{"formula": "AgGa₇", "sg": "#225", "xc": "GGA-PBEsol", "unit-cell edge length a [Å]": 8.227}
{"formula": "ordered inverse spinel O₄TiZn₂", "case": "iron incorporated on the titanium sublattice, 1 in 4", "xc": "r²SCAN", "total magnetic moment per cell [μB]": 2.001, "largest local spin magnetic moment μ_spin [μB]": 1.864}
{"formula": "Al₃O₁₂Sc₃W", "sg": "#146", "case": "neutral vacancy on the aluminum sublattice, 38-atom cell", "xc": "GGA-PBEsol", "total magnetic moment per cell [μB]": 1, "largest local spin magnetic moment μ_spin [μB]": 0.544}
{"formula": "WPd6Zn", "sg": "P4/mmm", "case": "neutral Pd-on-Zn antisite, 32-atom cell", "xc": "GGA-PBEsol", "D(E) averaged from about 0.4 eV below to about 0.4 eV above E_F [states/eV per atom]": 0.551}
{"formula": "NiPd₂", "sg": "#71", "case": "(110) face, 10.8 Å film", "xc": "GGA-PBEsol", "work function Φ [eV]": 5.22}
{"formula": "Sc2SbSe", "sg": "C2/m", "xc": "r²SCAN", "D(E) averaged from about 0.4 eV below to about 0.4 eV above E_F [states/eV per atom]": 0.485, "Hill shear modulus [GPa]": 46.57, "aggregate Young's modulus Y (VRH) [GPa]": 116.0, "VRH Poisson's ratio": 0.246, "longitudinal sound velocity v_l (polycrystalline) [km/s]": 5.116, "transverse sound velocity v_t of the polycrystalline aggregate [km/s]": 2.970}
{"formula": "MnMoNbTa", "sg": "#99", "case": "(110) face, 6.6 Å film", "xc": "r²SCAN", "largest local spin magnetic moment μ_spin [μB]": 3.456}
{"formula": "Cd₂InO₆Sb", "sg": "#146", "xc": "r²SCAN", "unit-cell edge length a [Å]": 5.561, "c [Å]": 14.11}